[PBEsol] trigonal Al2GdO6Yb (#164), pressure: 2.5 GPa: unit-cell edge length a = 3.418 Å, unit-cell parameter c = 11.35 Å, mass density = 6.946 g/cm^3, mean nearest-neighbour distance = 1.921 Å, minimum first-shell distance around Al = 1.798 Å, distance from aluminum to the furthest atom in its first coordination sphere = 1.973 Å
[PBE+D3(BJ)] trigonal ordered In0.5Ga0.5S0.75Se0.25 (#156), (0001) in-plane biaxial strain of +1%: unit-cell edge length a = 3.803 Å, unit-cell parameter c = 15.90 Å, mass density = 4.538 g/cm^3, mean nearest-neighbour distance = 2.485 Å, minimum first-shell distance around Ga = 2.405 Å, distance from gallium to the furthest atom in its first coordination sphere = 2.456 Å
[PBEsol] orthorhombic Co3Rh3W2 (#38), +3% uniaxial deformation along [001]: unit-cell edge length a = 4.174 Å, lattice parameter b = 5.256 Å, unit-cell parameter c = 9.359 Å, mass density = 13.80 g/cm^3, mean nearest-neighbour distance = 2.571 Å, minimum first-shell distance around Co = 2.550 Å
[PBE] tetragonal AsBrNa4 (#139), (001) in-plane biaxial strain of -2%: unit-cell edge length a = 6.550 Å, unit-cell parameter c = 7.825 Å, mass density = 2.442 g/cm^3, mean nearest-neighbour distance = 3.031 Å, minimum first-shell distance around As = 3.031 Å, distance from arsenic to the furthest atom in its first coordination sphere = 3.031 Å
[PBEsol] Cd3Zn5 (Pmm2), at 9 GPa: unit-cell edge length a = 2.815 Å, lattice parameter b = 8.871 Å, unit-cell parameter c = 4.864 Å, mass density = 9.080 g/cm^3, mean nearest-neighbour distance = 2.695 Å, minimum first-shell distance around Cd = 2.697 Å
[PBEsol] tetragonal PbSe5Sn4 (#139): unit-cell edge length a = 4.226 Å, unit-cell parameter c = 29.90 Å, mass density = 6.697 g/cm^3, mean nearest-neighbour distance = 2.964 Å, minimum first-shell distance around Se = 2.949 Å, distance from selenium to the furthest atom in its first coordination sphere = 3.048 Å
[PBEsol] rhombohedral tetraaluminium tricarbide, (0001) in-plane biaxial strain of -1.5%: unit-cell edge length a = 3.289 Å, unit-cell parameter c = 25.10 Å, mass density = 3.051 g/cm^3, mean nearest-neighbour distance = 1.955 Å, minimum first-shell distance around Al = 1.920 Å, distance from aluminum to the furthest atom in its first coordination sphere = 2.184 Å; vs measured: unstrained Al4C3 (D71, R-3m): a = 3.33, c = 24.94 Å; unstrained Al4C3 (hexagonal, R-3m): density = 2.95 g/cm³ (298 K)
[PBEsol] monoclinic AgGa8Na (#12) (remark: doubtful): unit-cell edge length a = 11.33 Å
[PBEsol] Ge7C (P-43m): unit-cell edge length a = 5.401 Å, mass density = 5.485 g/cm^3, mean nearest-neighbour distance = 2.224 Å
[PBE+D3(BJ)] Ag7In3 (P3m1), -1.5% biaxial strain in the (0001) plane: unit-cell edge length a = 2.946 Å, unit-cell parameter c = 24.96 Å, mass density = 9.733 g/cm^3, mean nearest-neighbour distance = 2.906 Å, minimum first-shell distance around In = 2.946 Å, distance from indium to the furthest atom in its first coordination sphere = 3.074 Å
[PBE] monoclinic AsClCuGa (#9), +1.5% uniaxial deformation along [010]: unit-cell edge length a = 8.490 Å, lattice parameter b = 8.018 Å, unit-cell parameter c = 6.995 Å, mass density = 4.145 g/cm^3, mean nearest-neighbour distance = 2.349 Å, minimum first-shell distance around Cl = 2.314 Å
[PBE] hexagonal B6C2Mn6Nb7 (#175): unit-cell edge length a = 9.176 Å, unit-cell parameter c = 3.121 Å
[PBE] tetragonal O8Si3Zr (#115), pressure: 12 GPa: unit-cell edge length a = 3.566 Å, unit-cell parameter c = 9.157 Å, mass density = 4.328 g/cm^3, mean nearest-neighbour distance = 1.772 Å, average distance from the Si site to its 6 nearest neighbors = 1.788 Å
[PBE+U] monoclinic F6LiMn3O2 (#14): unit-cell edge length a = 5.597 Å, lattice parameter b = 4.773 Å, unit-cell parameter c = 10.29 Å, angle between the a and c axes of the conventional cell = 95.30 °
[PBE] tetragonal AgBrCl3Li3 (#107), -1% uniaxial deformation along [110]: unit-cell edge length a = 5.143 Å, unit-cell parameter c = 12.34 Å, mass density = 3.204 g/cm^3, mean nearest-neighbour distance = 2.513 Å, minimum first-shell distance around Cl = 2.399 Å, average transverse strain = 0.412 %
[r2SCAN] HfS2TaTe2, two-dimensional crystal: unit-cell edge length a = 3.650 Å, lattice parameter b = 6.340 Å, mean nearest-neighbour distance = 2.599 Å, z_max − z_min of the atomic positions = 3.780 Å, minimum first-shell distance around Te = 2.817 Å, distance from tellurium to the furthest atom in its first coordination sphere = 2.866 Å
[r2SCAN] TiSn3S4Se4 (C2/m), -1.2% uniaxial strain along [001]: unit-cell edge length a = 12.60 Å, lattice parameter b = 7.701 Å, unit-cell parameter c = 7.235 Å, mass density = 4.790 g/cm^3, mean nearest-neighbour distance = 2.559 Å, minimum first-shell distance around S = 2.459 Å
[PBE] orthorhombic CoFe3Ni4Pt4 (#25): unit-cell edge length a = 3.726 Å, lattice parameter b = 3.762 Å, unit-cell parameter c = 11.07 Å, mass density = 13.29 g/cm^3, mean nearest-neighbour distance = 2.572 Å
[PBE] trigonal Al6As5Sb (#156), (0001) in-plane biaxial strain of +0.5%: unit-cell edge length a = 4.132 Å, unit-cell parameter c = 20.12 Å, mass density = 3.674 g/cm^3, mean nearest-neighbour distance = 2.497 Å, minimum first-shell distance around As = 2.481 Å, distance from arsenic to the furthest atom in its first coordination sphere = 2.514 Å
[PBE+D3(BJ)] trigonal ordered HfS1.5Se0.5 (#156): unit-cell edge length a = 3.633 Å, unit-cell parameter c = 11.66 Å, mass density = 6.632 g/cm^3, mean nearest-neighbour distance = 2.562 Å, minimum first-shell distance around S = 2.533 Å, distance from sulfur to the furthest atom in its first coordination sphere = 2.548 Å
[PBE+D3(BJ)] orthorhombic ordered W0.5Mo0.5S0.5Se1.5 (#31), (010) in-plane biaxial strain of -1%: unit-cell edge length a = 3.212 Å, lattice parameter b = 12.67 Å, unit-cell parameter c = 5.558 Å, mass density = 8.056 g/cm^3, mean nearest-neighbour distance = 2.481 Å, minimum first-shell distance around W = 2.520 Å
[PBE] monoclinic Ge2HfNbSi2 (#5), -1% uniaxial deformation along [010]: unit-cell edge length a = 5.054 Å, lattice parameter b = 8.593 Å, unit-cell parameter c = 5.131 Å, mass density = 8.093 g/cm^3, mean nearest-neighbour distance = 2.646 Å, minimum first-shell distance around Hf = 2.679 Å
[LDA] tetragonal yttrium orthoniobate (YNbO4) (#115), pressure: 6 GPa: unit-cell edge length a = 3.488 Å, unit-cell parameter c = 5.203 Å, mass density = 6.447 g/cm^3, distance from oxygen to the furthest atom in its first coordination sphere = 2.501 Å, change in cell volume = -2.820 %; vs measured: YNbO4 (β-fergusonite, C2/c) at ambient pressure: density = 5.57 g/cm³ (calculated from cell)
[PBE] rhombohedral CdInO4Sc (#160), pressure: 12 GPa: unit-cell edge length a = 3.411 Å, unit-cell parameter c = 27.50 Å, mass density = 6.045 g/cm^3, mean nearest-neighbour distance = 2.078 Å, minimum first-shell distance around Sc = 1.970 Å, distance from scandium to the furthest atom in its first coordination sphere = 2.096 Å
[PBEsol] LuVHg (Fmm2), -1% biaxial strain in the (010) plane: unit-cell edge length a = 4.918 Å, lattice parameter b = 5.002 Å, unit-cell parameter c = 9.729 Å, mass density = 11.84 g/cm^3, mean nearest-neighbour distance = 2.897 Å, minimum first-shell distance around Lu = 2.948 Å
[PBEsol] rhombohedral AsS3Tl3 (#160), pressure: 0.5 GPa: unit-cell edge length a = 9.390 Å, unit-cell parameter c = 6.923 Å, mass density = 7.389 g/cm^3, mean nearest-neighbour distance = 2.582 Å, minimum first-shell distance around Tl = 3.001 Å, distance from thallium to the furthest atom in its first coordination sphere = 3.008 Å; vs measured: AsS3Tl3 (ellisite, R3m) at ambient pressure: a = 9.57, c = 6.99 Å (synthetic), density = 7.04 g/cm³ (X-ray density, X-ray diffraction)
[r2SCAN] orthorhombic BiP3Se2Te4 (#44), pressure: 6 GPa: unit-cell edge length a = 3.893 Å, lattice parameter b = 5.718 Å, unit-cell parameter c = 20.95 Å, mass density = 6.911 g/cm^3, mean nearest-neighbour distance = 2.754 Å, minimum first-shell distance around Se = 2.712 Å
[r²SCAN+D3(BJ)] trigonal ReS4Se4W3 (#156), (0001) in-plane biaxial strain of +1%: unit-cell edge length a = 3.267 Å, unit-cell parameter c = 25.19 Å, mass density = 8.430 g/cm^3, mean nearest-neighbour distance = 2.448 Å, minimum first-shell distance around W = 2.420 Å, distance from tungsten to the furthest atom in its first coordination sphere = 2.532 Å
[r2SCAN] PdAuSn8 (C222), +3% biaxial strain in the (100) plane: unit-cell edge length a = 6.281 Å, lattice parameter b = 12.20 Å, unit-cell parameter c = 6.651 Å, mass density = 8.168 g/cm^3, mean nearest-neighbour distance = 2.833 Å, minimum first-shell distance around Pd = 2.804 Å
[PBE] orthorhombic ordered Cs0.75Rb0.25Cl (#65): unit-cell edge length a = 8.319 Å, lattice parameter b = 16.63 Å, unit-cell parameter c = 4.156 Å, mass density = 3.615 g/cm^3, mean nearest-neighbour distance = 3.565 Å, minimum first-shell distance around Rb = 3.546 Å
[PBE] hexagonal CrEr3FeS7 (#173): unit-cell edge length a = 9.313 Å, unit-cell parameter c = 6.295 Å
[PBE+D3(BJ)] trigonal ordered MoS0.25Se1.75 (#156), (0001) in-plane biaxial strain of -1.2%: unit-cell edge length a = 3.222 Å, unit-cell parameter c = 25.41 Å, mass density = 7.040 g/cm^3, mean nearest-neighbour distance = 2.500 Å, minimum first-shell distance around Se = 2.517 Å, distance from selenium to the furthest atom in its first coordination sphere = 2.525 Å